Simulation summary

crystal, symmetry, case, theory, remark, result
an isolated pair of neutral P and Zr atoms, -, "lowest electronic state found, relative to the separate atoms", scalar-relativistic ωB97M-V, not checked against measurements, pair interaction energy at an interatomic distance of 1.1 Å 72.64 eV; pair interaction energy at an interatomic distance of 1.2 Å 46.30 eV; pair interaction energy at an interatomic distance of 1.3 Å 29.48 eV; pair interaction energy at an interatomic distance of 1.4 Å 18.32 eV; pair interaction energy at an interatomic distance of 1.5 Å 10.48 eV; pair interaction energy at an interatomic distance of 1.6 Å 5.145 eV
the gas-phase dissociation ZnEt(OMe)⁺ → Zn(OMe) + C2H5⁺, -, -, ωB97M-V//ωB97X-D3(BJ), not checked against measurements, dissociation energy at 0 K 2.00 eV
α-Al2O3, R-3c, "C on O's site next to Hf on Al's site, charge -1, C1 symmetry, local vibrational mode: the highest of 2", DFT-r2SCAN, -, KE(defect C)/KE(mode) 0.85; normalized kinetic energy distribution (KED) weight in the mode for a neighboring Al atom 1.85 Å away from the defect's C 0.06; inclination to the c axis of the motion of the carbon atom in the defect 44 degrees
conversion of adsorbed CH3N(C)CH2 and adsorbed oxygen into adsorbed CH3N(C)CH and adsorbed OH on W(110), -, -, RPBE//rev-vdW-DF2, not checked against measurements, ΔEr (each adsorbed species calculated separately) 0.90 eV
planar-constrained hexagonal h-AlN with 50% of the cations replaced by Lu, -, "σ = 0, single SQS configuration, Al24Lu24N48", HSE06 on r2SCAN+rVV10 geometries, not checked against measurements, "VBM relative to wurtzite, aligned at the anions 1.19 eV; CBM relative to wurtzite CBM (aligned at the anions) -0.58 eV"
gas-phase dissociation VMe3⁺ (rearranged) → VMe2⁺ (rearranged) + CH3, -, -, ωB97M-V//ωB97X-D3(BJ), not checked against measurements, dissociation energy at 0 K 2.23 eV
wurtzite GaN, P63mc, "N_i, charge +2, spin 1/2, about C1 symmetry, nucleus: Ga with 4 N at 1.89 to 2.05 Å, 2.77 Å from the atom with the most spin", DFT-HSE06, -, ⁶⁹Ga quadrupolar coupling constant CQ 69.0 MHz; η_EFG 0.05; spin density integrated over the atom's Voronoi cell 0.033 electrons; Ns↑ − Ns↓ in the atom's PAW sphere 0.005 electrons; integrated p spin density inside the atomic PAW sphere 0.029 electrons; d contribution to the site's PAW-sphere spin magnetisation 0.009 electrons
fcc Ag, -, r2SCAN-relaxed structure, DFT-r2SCAN, -, Sharvin conductance per unit area through the (001) plane 0.856 ×10¹⁵ S/m²; Sharvin conductance per unit area through the (110) plane 0.907 ×10¹⁵ S/m²; Sharvin conductance per unit area through the (111) plane 0.865 ×10¹⁵ S/m²